Simulation summary

Compound, Symmetry, Case, Theory, Result, observed
LuHf2ZrN5, Cm, -, r2SCAN meta-GGA, density 9.02 g/cm³; energy above competing phases 61 meV/atom; cohesive energy 7.05 eV/atom, -
Hg2Mo3Br8, P-1, -, r2SCAN+rVV10, density 6.01 g/cm³; energy above competing phases 44 meV/atom; cohesive energy 3.06 eV/atom, -
Ta2Ga3Ge, Amm2, -, r2SCAN meta-GGA, density 11.09 g/cm³; cohesive energy 4.96 eV/atom; states at Fermi level 0.218 per eV per atom, -
Cs8(NO2)(N3)7, Pmm2, -, r2SCAN meta-GGA, density 3.37 g/cm³; energy above competing phases 19 meV/atom; cohesive energy 3.93 eV/atom, -
Ba2HfNb4O9, P4/mmm, -, r2SCAN meta-GGA, density 7.40 g/cm³; energy above competing phases 1 meV/atom; cohesive energy 6.83 eV/atom; states at Fermi level 0.16 per eV per atom, -
MgHf6N3S6, Cmc2_1, without spin polarization, r2SCAN meta-GGA, density 8.23 g/cm³; cohesive energy 6.28 eV/atom; states at Fermi level 0.138 per eV per atom, -
CsBa31Ti7PN32, P1, -, r2SCANh, density 5.70 g/cm³, -
GaBAs2, I-42d, -, r2SCAN meta-GGA, density 5.40 g/cm³; energy above competing phases 114 meV/atom; cohesive energy 3.87 eV/atom, -
CsAg2Te2, P4/nmm, -, r2SCAN meta-GGA, density 6.60 g/cm³; energy above competing phases 47 meV/atom; states at Fermi level 0.18 per eV per atom, -
ScGe2Te4, R-3m, without spin polarization, r2SCAN+rVV10, density 5.82 g/cm³; cohesive energy 3.71 eV/atom; states at Fermi level 0.304 per eV per atom, -
BaTa3Se6, P-62m, -, r2SCAN+rVV10, density 7.47 g/cm³; cohesive energy 5.59 eV/atom; states at Fermi level 0.36 per eV per atom, -
SrCdS2, R-3m, -, r2SCAN+rVV10, density 4.70 g/cm³; energy above competing phases 62 meV/atom; cohesive energy 3.92 eV/atom, -
Sc4Ge7Cl, Cmcm, -, DFT (PBEsol), density 5.58 g/cm³; energy above competing phases 38 meV/atom; states at Fermi level 0.34 per eV per atom, -
Nb2Ga2GeSi, Amm2, -, r2SCAN meta-GGA, density 7.45 g/cm³; energy above competing phases 24 meV/atom; cohesive energy 4.92 eV/atom; states at Fermi level 0.21 per eV per atom, -
BiAlO3, I4/m, -, r2SCAN meta-GGA, density 7.43 g/cm³; energy above competing phases 27 meV/atom; cohesive energy 5.17 eV/atom, "BiAlO3 (perovskite, R3c): density 8.201 g/cm³ (from unit-cell volume)"
NbTe2, R3m, -, r2SCAN+D4, density 6.86 g/cm³; energy above competing phases -52 meV/atom; states at Fermi level 0.36 per eV per atom, NbTe2 (hexagonal): density 7.6 g/cm³ (298 K)
LaYO2(O2), P21/m, -, r2SCAN+rVV10, density 5.76 g/cm³; cohesive energy 6.53 eV/atom, -
Ti3Au2N2, P-3m1, -, r2SCAN meta-GGA, density 10.43 g/cm³; energy above competing phases 81 meV/atom; cohesive energy 5.59 eV/atom; states at Fermi level 0.49 per eV per atom, -
Sr2CaSbBO3, P63/m, -, r2SCAN meta-GGA, density 4.06 g/cm³; energy above competing phases 17 meV/atom; cohesive energy 5.44 eV/atom, -
NaLaCO4, Pnma, -, r2SCAN+rVV10, density 4.96 g/cm³; energy above competing phases 117 meV/atom; cohesive energy 5.95 eV/atom, -
FeSi-type RuGe, -, -, r2SCAN meta-GGA, density 10.09 g/cm³; energy above competing phases 7 meV/atom; cohesive energy 5.35 eV/atom, -
Mg2HfTiN4, Cm, -, r2SCAN meta-GGA, density 6.52 g/cm³; cohesive energy 5.79 eV/atom, -
Zr5ZnSb2, Pnma, -, r2SCAN+rVV10, density 7.38 g/cm³; energy above competing phases 42 meV/atom; cohesive energy 5.30 eV/atom; states at Fermi level 0.65 per eV per atom, -
Na2Ge(OH)6, R-3, -, r2SCAN+rVV10, density 2.95 g/cm³; energy above competing phases -11 meV/atom; cohesive energy 3.95 eV/atom, -